Calculated properties

gaseous TiCpClF2
functional: ωB97X-D3(BJ)
dipole moment μ: 4.34 D

reaction Me-amd* → CH3NC(CH3)NCH2* + H* on Al-terminated Ni2Al3(10-11), Me-amd: N,N'-dimethylacetamidinate
functional: rev-vdW-DF2
remark: this method missed its lab check
activation energy from the adsorbed reactant: 1.17 eV

amorphous In-Ga-Zn oxide (In:Ga:Zn = 5:1:3), O atom (neighbours Zn at 1.96 Å (which has 3 O), Zn at 2.05 Å (5 O), In at 2.13 Å (6 O), In at 2.28 Å (5 O); 2.53 Å from the defect) at an O vacancy with one H 3.0 Å away (charge -1; as H on metal; the missing O was bonded to 1 Ga and 2 Zn; the metals nearest to the vacant site are Ga at 1.6 Å, Zn at 1.7 Å, Zn at 2.0 Å, Zn at 3.0 Å and Zn at 3.2 Å)
functional: DFT (r2SCAN)
remark: such values missed their lab check; a learned potential made the glass; it may ionize in a larger cell; metals trap two of the electrons, and in HSE06 such forms are almost never as stable as charge +1
C_Q (e²qQ/h) of ¹⁷O: 1.87 MHz
asymmetry parameter of the nuclear quadrupole interaction: 0.65

tetragonal rutile tin dioxide, nearest-neighbor Zn<sub>Sn</sub>–Ga<sub>Sn</sub> pair, charge -2, spin 1/2, about Cs symmetry, nucleus: Sn with 6 O at 2.06 to 2.07 Å, 4.82 Å from the atom with the most spin, mean of 2 alike
functional: DD-PBE0 on HSE06 geometries
net spin within the atom's Voronoi cell: 0.000 electrons